First-principles data

We ran r²SCAN on substitutional silicon on the aluminum site (Si_{Al}) (site 1 of 4) in Ga4Al4N7As [#8] (1 out of 8) and found that its near-Fermi-level density of states (DOS, window half-width ≈ 0.4 eV) is 0.084 states/eV per atom. When a neutral native barium interstitial (Ba_{i}) in Ba2Pt3Ga [#25] (24 atoms/cell) is calculated with r²SCAN, the near-Fermi-level density of states (DOS, window half-width ≈ 0.4 eV) is 0.424 states/eV per atom. When Hf substituting for Ta in KTaO3 [C2/m] (1 in 6) is calculated with DFT-LDA, the net magnetic moment of the simulation cell (spin only) is 1 Bohr magnetons and the largest atomic spin magnetic moment is 0.427 Bohr magnetons. When substitutional indium on the chromium site (In_{Cr}) in CrIr3 [#221] (1 out of 8) is calculated with r²SCAN, the energy of substitution is 1.25 eV. When La3Bi2Te [#71] is calculated with HSE (remark: doubtful: it includes the strain energy of another functional's geometry), the formation energy from the elements is -1.51 eV per atom. When the (100) surface of InGa2N2As [Imm2] (6.9 Å film) is calculated with r²SCAN+SOC, the near-Fermi-level density of states (DOS, window half-width ≈ 0.2 eV) is 0.044 states/eV per atom. When ordered Mg0.25Cd0.125Hg0.125Zn0.5Te [#38] is calculated with MACE-MPA-0 (machine-learned potential), the formation energy from the elements is -0.54 eV per atom. We ran HSE on Ti13Co2 [#2] and found that its near-Fermi-level density of states (DOS, window half-width ≈ 0.4 eV) is 0.745 states/eV per atom. When substitutional bismuth on the tellurium site (Bi_{Te}) (site 2 of 2) in ordered Mg0.5Cd0.5S0.25Te0.75 [#5] (1 out of 12) is calculated with HSE, the cell length a is 14.06 Å, the lattice parameter b is 6.381 Å, the c-axis lattice parameter is 6.373 Å, the mean dopant–neighbour distance over the 4 closest atoms is 2.886 Å and the lattice volume change on a per-atom basis is 0.622 %. We ran DFT-LDA on the Pu3Ga (311) surface [#221] (film thickness 4.0 Å) (remark: not the ground state) and found that its near-Fermi-level density of states (DOS, window half-width ≈ 0.2 eV) is 4.760 states/eV per atom, its spin polarisation in the vicinity of the Fermi level is 75.38 % and its largest atomic spin magnetic moment is 5.133 Bohr magnetons. When substitutional indium on the silicon site (In_{Si}) in Zn2SiO4 phase II (1 out of 4) is calculated with r²SCAN, the cell length a is 7.057 Å, the c-axis lattice parameter is 6.711 Å, the mean dopant–neighbour distance over the 4 closest atoms is 2.038 Å and the lattice volume change on a per-atom basis is 5.038 %. When substitutional iodine on the sulfur site (I_{S}) in ordered Cs2S0.5Se0.5 [#166] (1 out of 4) is calculated with GGA-PBEsol (remark: doubtful: the moment doesn't fit the electron count, so bands are partly filled on this k-mesh), the calculated width of the largest electronic gap close to EF is 1.518 eV and the calculated gap between the highest occupied and lowest unoccupied levels is 0.000 eV. We ran HSE on the Ti (10-11) surface [#191] (film thickness 15.9 Å) (remark: doubtful: it includes the strain energy of another functional's geometry) and found that its γ_surf is 2.29 J/m2. As measured, Ti (phase not stated) has a mean surface energy of 1.7 J/m² (high temperature, printed temperature unit doubtful). When Mg2Au3Ag3 [#71] is calculated with mBEEF, the near-Fermi-level density of states (DOS, window half-width ≈ 0.2 eV) is 0.279 states/eV per atom. When the InTeS2 (10-10) surface [#166] (film thickness 5.4 Å) is calculated with HSE (remark: doubtful: it includes the strain energy of another functional's geometry), the γ_surf is 0.39 J/m2. When Nb5PdSe8 [P1] (close pair) is calculated with GFN1-xTB (tight binding) (remark: doubtful: it includes the strain energy of another functional's geometry), the pair binding energy (negative = bound) is -0.152 eV. We ran N12 on a neutral nitrogen vacancy (V_{N}) (next to 2 Ge and 2 Si) in ordered Sn0.5GeSi1.5N4 [#44] (28 atoms/cell) (remark: doubtful) and found that its net magnetic moment of the simulation cell (spin only) is 0.408 Bohr magnetons and its largest atomic spin magnetic moment is 0.070 Bohr magnetons. We ran GGA-PBEsol on YScN2 [I41/amd] and found that its B0 is 188 GPa. When Bi substituting for Ti in MgLu2TiO6 [P21/c] (1 in 4) is calculated with DFT-LDA (remark: doubtful: it includes the strain energy of another functional's geometry), the energy of substitution is 8.50 eV. We ran SOGGA on the (010) surface of LaCrSe3 [Pnma] (3.9 Å film) (remark: doubtful: it includes the strain energy of another functional's geometry) and found that its γ_surf is 0.64 J/m2. When substitutional mercury on the indium site (Hg_{In}) in hexagonal InGaO3 [#194] (1 out of 8) is calculated with DFT-LDA (remark: doubtful: it includes the strain energy of another functional's geometry), the energy of substitution is 4.71 eV. When substitutional palladium on the scandium site (Pd_{Sc}) in thortveitite-type Sc2Si2O7 (16.7% Pd doping) is calculated with DSH (remark: doubtful), the calculated width of the largest electronic gap close to EF is 4.541 eV. We ran r²SCAN on a neutral Hf-on-Co antisite in HfRh2Co [P4/mmm] (32-atom cell) and found that its near-Fermi-level density of states (DOS, window half-width ≈ 0.4 eV) is 0.540 states/eV per atom, its spin polarisation in the vicinity of the Fermi level is -43.80 %, its net magnetic moment of the simulation cell (spin only) is 15.15 Bohr magnetons and its largest atomic spin magnetic moment is 2.061 Bohr magnetons. When substitutional aluminum on the indium site (Al_{In}) in Hf2Nb2In [#139] (1 out of 5) is calculated with HISS, the near-Fermi-level density of states (DOS, window half-width ≈ 0.4 eV) is 0.694 states/eV per atom.